Simulation summary

cubic AlP [F-43m], coherent (111) twin boundary, twin related by rotation about the plane normal, not by reflection by r2SCAN meta-GGA (remark: not checked against measurements) -> fault energy 9.3 mJ/m², fault energy before relaxation 9.7 mJ/m²
unsupported (01-12) slab of corundum-type α-Al2O3 (space group R-3c) containing 8 cation layers, Miller indices referred to a 4.8 × 4.8 × 13.0 Å cell, 1 HF adsorbed per 24 Å² surface cell on each side by r2SCAN+rVV10 (remark: not checked against measurements) -> effective coordination number in cation layer 1 (counted from the surface, mean of both faces) 5.0, effective coordination number in cation layer 2 (counted from the surface, mean of both faces) 5.7, effective coordination number in cation layer 3 (counted from the surface, mean of both faces) 5.8, effective coordination number in cation layer 4 (counted from the surface, mean of both faces) 5.8
amorphous In-Ga-O with In:Ga = 1:2, Ga atom (bonded to 4 O; 3.67 Å from the defect) at an O vacancy holding one H (charge -1; as H on metal; the missing O was bonded to 4 In; nearest metals In at 2.0 Å, In at 2.1 Å, In at 2.2 Å, In at 2.8 Å and Ga at 3.3 Å) by r2SCAN meta-GGA (remark: such values missed their lab check; a learned potential made the glass; metals trap two of the electrons, and in HSE06 such forms are almost never as stable as charge +1) -> quadrupole coupling C_Q of ⁷¹Ga 21.0 MHz, field-gradient asymmetry η 0.19
an isolated pair of neutral Ar and Ta atoms, lowest electronic state found, relative to the separate atoms by scalar-relativistic MP2 (remark: not checked against measurements; lacks spin-orbit coupling, which matters here) -> interaction energy (2.8 Å apart) 0.229 eV, interaction energy (3 Å apart) 0.135 eV, interaction energy (3.25 Å apart) 0.058 eV, interaction energy (3.5 Å apart) 0.012 eV